| compound | system | method | remark | result |
|---|---|---|---|---|
| surface-hydroxylated (0001) α-Al₂O₃ (areal density of bridging OH = 15.3 nm⁻²) | Ru atom (in a molecule with no bond to the surface; bonded to 10 C) of intact adsorbed RuCp2, areal coverage of 0.73 per square nanometer | PBEsol ΔSCF on r2SCAN+rVV10 geometries | not checked against measurements; less sure for a transition metal in a compound | core-level Ru 3d5/2 binding-energy shift (relative to Ru bonded to 10 C in gaseous RuCp2) -0.87 eV |
| clean (110)-oriented RuAl surface | Ru atom (bonded to 7 C, and to 2 Al and Ru of the surface) of intact adsorbed (2,4-dimethylpentadienyl)(ethylcyclopentadienyl)ruthenium, areal coverage of 1.00 per square nanometer | RPBE ΔSCF on r2SCAN+rVV10 geometries | its lab check passed, but had no case like this; partly dissociated, with a bond stretched by over 18%; less sure for a transition metal in a compound | ΔE_B(Ru 3d5/2) relative to the substrate line 1.13 eV |
| bare W(110) slab | Ru atom (bonded to 7 C, and to 3 W of the surface) of intact adsorbed (2,4-dimethylpentadienyl)(ethylcyclopentadienyl)ruthenium, areal coverage of 0.88 per square nanometer | RPBE ΔSCF on r2SCAN+rVV10 geometries | not checked against measurements; partly dissociated, with a bond stretched by over 18%; less sure for a transition metal in a compound | core-level Ru 3d5/2 binding-energy shift (relative to Ru bonded to 10 C in gaseous Ru(EtCp)(dmpd), after adding the adsorbate-free surface's work function) -0.89 eV |
| chlorine-passivated Si₀.₅Ge₀.₅(100)-2×1 surface (one Cl on each dimer atom) | Ru atom (in O3Ru; bonded to 3 O, and to Ge of the surface) of reacted RuO4 (split into O2Ru (on Ge and Si), O (on Ge and Si) and O (on Si)), areal coverage of 0.82 per square nanometer | r2SCAN ΔSCF on r2SCAN+rVV10 geometries | not checked against measurements; one random arrangement of the alloy; other products may be lower; less sure, as electrons probably drifted into a level that the hole pulls down; less sure for a transition metal in a compound | E_B(Ru 3d5/2) − E_B(Ru 3d5/2 of Ru bonded to 4 O in gas-phase RuO₄) -8.32 eV; final-state relaxation contribution to the Ru 3d5/2 chemical shift from ruthenium bonded to 4 oxygen atoms in the free RuO₄ molecule -3.07 eV |
| OH-terminated m-HfO₂(1̄11) (terminal OH: 2.3 nm⁻², bridging OH: 2.3 nm⁻²) | Ru atom (in a molecule with no bond to the surface; bonded to 10 C) of intact adsorbed Ru(EtCp)2, areal coverage of 0.76 per square nanometer | HSE06 ΔSCF on r2SCAN+rVV10 geometries | not checked against measurements; less sure for a transition metal in a compound | core-level Ru 3d5/2 binding-energy shift (relative to Ru bonded to 10 C in gaseous Ru(EtCp)2) -0.28 eV |